Task: estimate the CCSD(T)//ωB97X-D3(BJ) result for the gas-phase ion-pair formation e⁻ + V(NMe2) → V⁺ + NMe2⁻ + e⁻ (remark: not checked against measurements).
Answer: thermodynamic threshold (T = 0 K) 9.33 eV

Task: estimate the r2SCAN-D4//ωB97X-D3(BJ) result for the gas-phase ion-pair formation e⁻ + Mo(PH3) → Mo⁻ + PH3⁺ + e⁻ (remark: not checked against measurements; a species has a lower, rearranged form).
Answer: thermodynamic threshold (T = 0 K) 9.55 eV

Task: estimate the r2SCAN-D4//ωB97X-D3(BJ) result for the electron-induced loss of a singly charged fluorine cation from gas-phase SiFCl2I leaving neutral SiCl2I and 2 free electrons (remark: not checked against measurements).
Answer: thermodynamic threshold (T = 0 K) 23.80 eV

Task: estimate the CCSD(T)//ωB97X-D3(BJ) result for electron-impact dissociative attachment of HCS gas forming CH and S⁻ (remark: not checked against measurements).
Answer: thermodynamic threshold (T = 0 K) 3.90 eV

Task: estimate the CCSD(T)//ωB97X-D3(BJ) result for electron-impact dissociative attachment of CuCl(CO) gas forming Cu(CO) and Cl⁻ (remark: not checked against measurements).
Answer: thermodynamic threshold (T = 0 K) 1.68 eV

Task: estimate the ωB97M-V//ωB97X-D3(BJ) result for the gas-phase dissociative electron attachment e⁻ + Sb(OEt) → Sb + OEt⁻ (remark: not checked against measurements).
Answer: thermodynamic threshold (T = 0 K) 0.90 eV

Q: What does CCSD(T)//ωB97X-D3(BJ) give for dissociative electron capture by gaseous GeH2(NH2)2 to give GeH(NH2)2⁻ and atomic hydrogen (remark: not checked against measurements)?
A: The thermodynamic threshold (T = 0 K) is 2.04 eV.

Q: What does B2GP-PLYP-D3(BJ)//ωB97X-D3(BJ) give for the gas-phase dissociative ionization e⁻ + AlEt → Al⁺ + C2H5 + 2 e⁻ (remark: not checked against measurements)?
A: The thermodynamic threshold (T = 0 K) is 8.58 eV.

Task: estimate the r2SCAN-D4//ωB97X-D3(BJ) result for the gas-phase dissociative ionization e⁻ + SiH(NiPr2) → SiH + NiPr2⁺ (rearranged) + 2 e⁻ (remark: not checked against measurements).
Answer: thermodynamic threshold (T = 0 K) 9.06 eV

Q: What does CCSD(T)//ωB97X-D3(BJ) give for the gas-phase ion-pair formation e⁻ + AlH(CF3) → Al(CF3)⁺ + H⁻ + e⁻ (remark: not checked against measurements)?
A: The thermodynamic threshold (T = 0 K) is 9.91 eV.

Q: What does CCSD(T)//ωB97X-D3(BJ) give for the gas-phase dissociative ionization e⁻ + HfCl3(SMe) → HfCl3 + SMe⁺ + 2 e⁻ (remark: not checked against measurements)?
A: The thermodynamic threshold (T = 0 K) is 13.09 eV.

Task: estimate the ωB97M-V//ωB97X-D3(BJ) result for the gas-phase reaction e + HfF3(NH2) → NH2⁺ + HfF3 + 2e (remark: not checked against measurements).
Answer: thermodynamic threshold (T = 0 K) 15.78 eV

Q: What does CCSD(T)//ωB97X-D3(BJ) give for the gas-phase reaction e + GeF(OH)2 → OH⁺ + GeF(OH) + 2e (remark: not checked against measurements)?
A: The thermodynamic threshold (T = 0 K) is 14.91 eV.

Task: estimate the r2SCAN-D4//ωB97X-D3(BJ) result for the gas-phase dissociative electron attachment e⁻ + BH2(iPr) → BH2⁻ + iPr (remark: not checked against measurements; a ground state's spin is unsure).
Answer: thermodynamic threshold (T = 0 K) 3.33 eV

Q: What does r2SCAN-D4//ωB97X-D3(BJ) give for the gas-phase dissociative ionization e⁻ + Nb(vinyl)F4 → Nb(vinyl)F3⁺ (rearranged) + F + 2 e⁻ (remark: not checked against measurements)?
A: The thermodynamic threshold (T = 0 K) is 12.74 eV.

Q: What does PBE0-D3(BJ)//ωB97X-D3(BJ) give for the MnH⁻ + CO channel of dissociative attachment to MnH(CO) in the gas phase (remark: not checked against measurements)?
A: The thermodynamic threshold (T = 0 K) is 0.18 eV.

Task: estimate the r2SCAN-D4//ωB97X-D3(BJ) result for the gas-phase ion-pair formation e⁻ + TaCl(OEt) → TaCl⁻ + OEt⁺ (rearranged) + e⁻ (remark: not checked against measurements; a ground state's spin is unsure).
Answer: thermodynamic threshold (T = 0 K) 10.73 eV

Task: estimate the r2SCAN-D4//ωB97X-D3(BJ) result for the gas-phase dissociative ionization e⁻ + VMe3 → VMe2 + CH3⁺ + 2 e⁻ (remark: not checked against measurements).
Answer: thermodynamic threshold (T = 0 K) 12.39 eV

Q: What does ωB97M-V//ωB97X-D3(BJ) give for the gas-phase reaction e + SnCl4(OH2) → H2O⁺ + SnCl4 + 2e (remark: not checked against measurements)?
A: The thermodynamic threshold (T = 0 K) is 12.76 eV.

Task: estimate the CCSD(T)//ωB97X-D3(BJ) result for the gas-phase dissociative electron attachment e⁻ + BBr → B + Br⁻ (remark: not checked against measurements).
Answer: thermodynamic threshold (T = 0 K) 1.06 eV

Q: What does PBE0-D3(BJ)//ωB97X-D3(BJ) give for the electron-induced loss of a singly charged nitrogen cation from gas-phase ICN leaving neutral CI and 2 free electrons (parent molecule: cyanogen iodide)?
A: The thermodynamic threshold (T = 0 K) is 22.92 eV.

Task: estimate the PBE0-D3(BJ)//ωB97X-D3(BJ) result for the electron-induced dipolar dissociation of gaseous GeF2Cl into Cl⁻ and GeF2⁺ (remark: not checked against measurements).
Answer: thermodynamic threshold (T = 0 K) 9.64 eV

Q: What does ωB97M-V//ωB97X-D3(BJ) give for the gas-phase ion-pair formation e⁻ + InO(OH) → In(OH)⁺ + O⁻ + e⁻ (remark: not checked against measurements)?
A: The thermodynamic threshold (T = 0 K) is 9.86 eV.

Q: What does ωB97M-V//ωB97X-D3(BJ) give for the gas-phase dissociative ionization e⁻ + SeMe(NHMe) → SeMe⁺ + NHMe + 2 e⁻ (remark: not checked against measurements)?
A: The thermodynamic threshold (T = 0 K) is 11.03 eV.

Q: What does B2GP-PLYP-D3(BJ)//ωB97X-D3(BJ) give for the gas-phase dissociative electron attachment e⁻ + AlMe2(NMe3) → AlMe(NMe3) + CH3⁻ (remark: not checked against measurements)?
A: The thermodynamic threshold (T = 0 K) is 2.35 eV.

Q: What does ωB97M-V//ωB97X-D3(BJ) give for the gas-phase dissociative ionization e⁻ + CoMe(CO)2 → CoMe(CO) + CO⁺ + 2 e⁻ (remark: not checked against measurements)?
A: The thermodynamic threshold (T = 0 K) is 14.96 eV.

Q: What does ωB97M-V//ωB97X-D3(BJ) give for the gas-phase ion-pair formation e⁻ + Si(NH2)(OMe)3 → Si(OMe)3⁺ + NH2⁻ + e⁻ (remark: not checked against measurements)?
A: The thermodynamic threshold (T = 0 K) is 10.30 eV.

Task: estimate the ωB97M-V//ωB97X-D3(BJ) result for the electron-induced loss of a singly charged hydrogen cation from gas-phase SiHBr3 leaving neutral SiBr3 and 2 free electrons (remark: not checked against measurements).
Answer: thermodynamic threshold (T = 0 K) 17.21 eV

Task: estimate the r2SCAN-D4//ωB97X-D3(BJ) result for the gas-phase dissociative electron attachment e⁻ + TaEtCl3 → TaEtCl2⁻ + Cl (remark: not checked against measurements; a ground state's spin is unsure).
Answer: thermodynamic threshold (T = 0 K) 3.77 eV

Task: estimate the B2GP-PLYP-D3(BJ)//ωB97X-D3(BJ) result for the gas-phase dissociative ionization e⁻ + SnMeEt → SnEt + CH3⁺ + 2 e⁻ (remark: not checked against measurements).
Answer: thermodynamic threshold (T = 0 K) 12.10 eV

Q: What does B2GP-PLYP-D3(BJ)//ωB97X-D3(BJ) give for the gas-phase dissociative ionization e⁻ + WCl5(OMe2) → WCl5 + Me2O⁺ + 2 e⁻ (remark: not checked against measurements)?
A: The thermodynamic threshold (T = 0 K) is 10.72 eV.

Task: estimate the ωB97M-V//ωB97X-D3(BJ) result for the electron-induced dipolar dissociation of gaseous WCl5(OH) into Cl⁻ and WCl4(OH)⁺ (remark: not checked against measurements).
Answer: thermodynamic threshold (T = 0 K) 6.85 eV